DFT results

Q: What does r2SCAN give for trigonal silver hexafluorogermanate (P321, no. 150)?
A: The self-trapped hole (STH) binding energy is 1.46 eV and the separation between the STH level and the top of the valence band is 3.23 eV.

Q: What does r2SCAN give for orthorhombic HfCa2O4 (Pbca, no. 61)?
A: The self-trapped hole (STH) binding energy is 0.78 eV and the separation between the STH level and the top of the valence band is 1.96 eV.